When dissociative electron attachment to gas-phase SF4Cl yielding SF4⁻ + Cl is calculated with r2SCAN-D4//ωB97X-D3(BJ) (remark: not checked against measurements), the minimum energy thermochemically required for the reaction at 0 K is -1.24 eV.

We ran PBE0-D3(BJ)//ωB97X-D3(BJ) on the gas-phase dissociative ionization e⁻ + BCl(OiPr) → BCl + OiPr⁺ (rearranged) + 2 e⁻ (remark: not checked against measurements) and found that its minimum energy thermochemically required for the reaction at 0 K is 10.03 eV.

When the gas-phase dissociative ionization e⁻ + TiO(OH) → Ti(OH) + O⁺ + 2 e⁻ is calculated with CCSD(T)//ωB97X-D3(BJ) (remark: not checked against measurements; a large triples correction; a ground state's spin is unsure), the minimum energy thermochemically required for the reaction at 0 K is 20.65 eV.

When the O⁻ + IrCl2⁺ ion-pair channel of gas-phase IrOCl2 under electron impact is calculated with PBE0-D3(BJ)//ωB97X-D3(BJ) (remark: not checked against measurements), the minimum energy thermochemically required for the reaction at 0 K is 12.64 eV.

We ran B2GP-PLYP-D3(BJ)//ωB97X-D3(BJ) on the reaction MnCl(CO)2(g) + e⁻ → Mn(CO)2⁺(g) + Cl(g) + 2e⁻ (remark: not checked against measurements; spin-contaminated) and found that its minimum energy thermochemically required for the reaction at 0 K is 10.37 eV.

When the gas-phase dipolar dissociation e⁻ + AlH3(PH3) → AlH3⁻ + PH3⁺ + e⁻ is calculated with B2GP-PLYP-D3(BJ)//ωB97X-D3(BJ) (remark: not checked against measurements), the minimum energy thermochemically required for the reaction at 0 K is 10.00 eV.

We ran CCSD(T)//ωB97X-D3(BJ) on the gas-phase dissociative ionization e⁻ + TeMeCl → TeCl⁺ + CH3 + 2 e⁻ (remark: not checked against measurements) and found that its minimum energy thermochemically required for the reaction at 0 K is 11.06 eV.

When the gas-phase ion-pair formation e⁻ + TiCl2(NMe2)2 → TiCl(NMe2)2⁺ + Cl⁻ + e⁻ is calculated with r2SCAN-D4//ωB97X-D3(BJ) (remark: not checked against measurements), the minimum energy thermochemically required for the reaction at 0 K is 7.46 eV.

When the gas-phase reaction e + NbCl5(OH2) → NbCl4(OH2) + Cl⁺ + 2e is calculated with r2SCAN-D4//ωB97X-D3(BJ) (remark: not checked against measurements), the minimum energy thermochemically required for the reaction at 0 K is 16.16 eV.

When the gas-phase dissociative electron attachment e⁻ + 2-C5F8 → C2F5 + CF3CC⁻ (parent molecule: octafluoro-2-pentyne) is calculated with B2GP-PLYP-D3(BJ)//ωB97X-D3(BJ) (remark: not checked against measurements), the minimum energy thermochemically required for the reaction at 0 K is 1.20 eV.

We ran B2GP-PLYP-D3(BJ)//ωB97X-D3(BJ) on the gas-phase dissociative electron attachment e⁻ + GaH3(NHMe2) → GaH3⁻ + HNMe2 (remark: not checked against measurements) and found that its minimum energy thermochemically required for the reaction at 0 K is 0.87 eV.

We ran PBE0-D3(BJ)//ωB97X-D3(BJ) on the gas-phase dissociative ionization e⁻ + Si(SiH3)Cl3 → Si(SiH3)Cl2⁺ + Cl + 2 e⁻ (remark: not checked against measurements) and found that its minimum energy thermochemically required for the reaction at 0 K is 11.84 eV.

We ran r2SCAN-D4//ωB97X-D3(BJ) on the gas-phase dissociative ionization e⁻ + Si(CH2SiMe3)Cl3 → SiCl3 + CH2SiMe3⁺ (rearranged) + 2 e⁻ (remark: not checked against measurements) and found that its minimum energy thermochemically required for the reaction at 0 K is 10.27 eV.

We ran ωB97M-V//ωB97X-D3(BJ) on the H⁻ + SiH2(OAc)⁺ ion-pair channel of gas-phase SiH3(OAc) under electron impact (remark: not checked against measurements) and found that its minimum energy thermochemically required for the reaction at 0 K is 9.11 eV.

When the gas-phase dissociative ionization e⁻ + SiMe3(CH2Ph) → SiMe3 + CH2Ph⁺ + 2 e⁻ is calculated with B2GP-PLYP-D3(BJ)//ωB97X-D3(BJ) (remark: not checked against measurements), the minimum energy thermochemically required for the reaction at 0 K is 10.55 eV.

When the gas-phase dissociative electron attachment e⁻ + W(iPr)F5 → WF5 + iPr⁻ is calculated with B2GP-PLYP-D3(BJ)//ωB97X-D3(BJ) (remark: not checked against measurements), the minimum energy thermochemically required for the reaction at 0 K is 2.29 eV.

When the gas-phase ion-pair formation e⁻ + AcOtBu → tBu⁺ + OAc⁻ + e⁻ (parent molecule: tert-butyl acetate) is calculated with ωB97M-V//ωB97X-D3(BJ) (remark: not checked against measurements), the minimum energy thermochemically required for the reaction at 0 K is 7.18 eV.

We ran r2SCAN-D4//ωB97X-D3(BJ) on the I⁻ + SiF2⁺ ion-pair channel of gas-phase SiF2I under electron impact (remark: not checked against measurements) and found that its minimum energy thermochemically required for the reaction at 0 K is 8.96 eV.

When the capture of a free electron by vapor-phase FeF(CO)3 with dissociation to FeF(CO)2⁻ + CO is calculated with PBE0-D3(BJ)//ωB97X-D3(BJ) (remark: not checked against measurements; a ground state's spin is unsure), the minimum energy thermochemically required for the reaction at 0 K is -1.03 eV.

We ran CCSD(T)//ωB97X-D3(BJ) on the reaction CH2FCF2(g) + e⁻ → C2HF3⁺(g) + H(g) + 2e⁻ (parent molecule: 1,1,2-trifluoroethyl radical) (remark: not checked against measurements) and found that its minimum energy thermochemically required for the reaction at 0 K is 11.88 eV.

We ran PBE0-D3(BJ)//ωB97X-D3(BJ) on electron-impact dissociative attachment of HfCl4(OH2) gas forming HfCl3(OH2) and Cl⁻ (remark: not checked against measurements) and found that its minimum energy thermochemically required for the reaction at 0 K is 1.57 eV.

When the gas-phase dissociative electron attachment e⁻ + GeHMe2Cl → GeMe2Cl⁻ + H is calculated with CCSD(T)//ωB97X-D3(BJ) (remark: not checked against measurements), the minimum energy thermochemically required for the reaction at 0 K is 1.53 eV.

We ran r2SCAN-D4//ωB97X-D3(BJ) on the gas-phase dissociative electron attachment e⁻ + AlMe2(SiCl3) → AlMe(SiCl3)⁻ + CH3 (remark: not checked against measurements) and found that its minimum energy thermochemically required for the reaction at 0 K is 1.24 eV.

We ran B2GP-PLYP-D3(BJ)//ωB97X-D3(BJ) on the gas-phase dissociative ionization e⁻ + TiF4(NHMe2) → TiF3(NHMe2) + F⁺ + 2 e⁻ (remark: not checked against measurements) and found that its minimum energy thermochemically required for the reaction at 0 K is 22.79 eV.